{"formula": "hexagonal SrMg3Ag2", "sg": "#191", "xc": "PET-OMat-S (machine-learned potential)", "elastic modulus C44 [GPa]": 21.81, "polycrystalline Poisson's ratio ν (Hill average)": 0.304, "polycrystalline longitudinal elastic wave velocity vl [km/s]": 3.853, "S-wave velocity of the polycrystalline material [km/s]": 2.046, "θD from the mean sound velocity [K]": 233.8}